DFT results

wurtzite AlN with Be on 8.33% of the cation sites and Ge on 8.33% of the cation sites, stress-free, one quasi-random Al40Be4Ge4N48 cell, single domain
functional: r²SCAN+rVV10
remark: not checked against measurements
piezoelectric modulus e$_{33}$: 1.40 C/m²
piezoelectric modulus e$_{31}$: -0.54 C/m²
piezoelectric modulus e$_{15}$: -0.27 C/m²
effective piezoelectric stress coefficient e$_{31}$,f of a clamped film: -0.93 C/m²

wz-ZnO with a cation-site Be concentration of 8.33%, (0001) film, biaxial strain ε = -3%, one Zn$_{44}$Be$_{4}$O$_{48}$ quasirandom cell, no domain walls
functional: r2SCAN
remark: not checked against measurements
piezoelectric modulus e$_{33}$: 0.88 C/m²
piezoelectric modulus e$_{31}$: -0.84 C/m²
piezoelectric modulus e$_{15}$: -0.62 C/m²
effective piezoelectric stress coefficient e$_{31}$,f of a clamped film: -1.21 C/m²

Hf$_{0.5}$Zr$_{0.5}$O$_{2}$ (Pca2₁), one Hf$_{16}$Zr$_{16}$O$_{64}$ quasi-random supercell as a single-domain (011) film, equibiaxial strain of +3%, Voigt axes set with 1 on the long axis and 3 on the polarization vector counted from the fluorite structure
functional: r2SCAN
remark: not checked against measurements
piezoelectric modulus e$_{33}$: -2.47 C/m²
piezoelectric modulus e$_{31}$: -5.28 C/m²
piezoelectric modulus e$_{32}$: -2.73 C/m²
piezoelectric modulus e$_{15}$: -0.89 C/m²
piezoelectric modulus e$_{24}$: 0.45 C/m²

wurtzite AlN with Ca on 25% of the cation sites and Ge on 25% of the cation sites, stress-free, one quasi-random Al24Ca12Ge12N48 cell, single domain
functional: LDA
remark: not checked against measurements
piezoelectric modulus e$_{33}$: 1.52 C/m²
piezoelectric modulus e$_{31}$: -0.59 C/m²
piezoelectric modulus e$_{15}$: -0.35 C/m²
effective piezoelectric stress coefficient e$_{31}$,f of a clamped film: -1.26 C/m²